Calculated properties

compound	space group	case	method	cutoff frequency for 50% of the phonon heat transport in 100 nm grains [1/cm]	cutoff frequency for 90% of the phonon heat transport in 100 nm grains [1/cm]
ScAlIrO6	P-31c	at 300 K	DFT (r2SCAN)	99	251
Se2S	#4	at 300 K	r²SCAN+rVV10	49	103
MgCr5Se8	F-43m	at 600 K	DFT (r2SCAN)	48	119
AgNiInF6	#163	at 300 K	r²SCAN+U	47	184
Ag2Ga2Te3S	#5	at 300 K	r²SCAN+rVV10	35	90
perovskite TmCrO3	-	at 600 K	r²SCAN+U	74	315
delta-SrSiO3	-	at 600 K	DFT (r2SCAN)	50	261
SrGaGeH	#156	at 600 K	DFT (r2SCAN)	78	137
ZrP2S6	#84	at 300 K	DFT (r2SCAN)	44	165
Sr3Se2S	#164	at 600 K	r²SCAN+rVV10	75	120
Rb2GeSi3O9	#176	at 600 K	DFT (r2SCAN)	82	412
Sc2O3	#167	at 300 K	DFT (r2SCAN)	136	321
double perovskite Sr2NdBiO6	-	at 300 K	DFT (r2SCAN)	59	221
Ba3InSe4Br	I4/mcm	at 300 K	r²SCAN+rVV10	43	125
AgSc5Se8	#216	at 600 K	r²SCAN+rVV10	38	125
BaCuV2O7	#62	at 300 K	DFT (r2SCAN)	64	309
TcO3F	#14	at 300 K	r²SCAN+rVV10	48	239
Li2MnSnS4	Pc	at 300 K	DFT (r2SCAN)	52	116
Rb2Nb6VCl18	#148	at 300 K	r²SCAN+U	33	143
MnNbVO6	#8	at 300 K	r²SCAN+U	101	498
PdPS	#60	at 300 K	r²SCAN+rVV10	80	156
V3MoS8	#8	at 300 K	r²SCAN+rVV10	123	225
Y3MgAlS7	#173	at 300 K	DFT (r2SCAN)	52	191
Ca3GaN3	#176	at 600 K	DFT (r2SCAN)	88	232